octafluorocyclobutane adsorbed on α-cristobalite SiO2(101) with 4.9 Si-CH3 per nm², coverage 0.61 per nm², intact; ωB97M-V//r2SCAN+rVV10 (remark: not checked against measurements); E$_{slab}$+ads − E$_{slab}$ − E$_{ads}$,free -0.33 eV